First-principles data

crystal, space group, functional, bulk elastic modulus [GPa]
HfTaSe4, C2/m, r²SCAN+rVV10, 40